## gold aluminum sulfide (AuAlS₂) (I-42d, no. 122)
r2SCAN+D3(BJ) results
remark: doubtful: it includes the strain energy of another functional's geometry
formation energy: -0.76 eV per atom

## BaCF (C2/m)
r2SCAN+rVV10 results
remark: doubtful: it includes the strain energy of another functional's geometry
formation energy: -2.19 eV per atom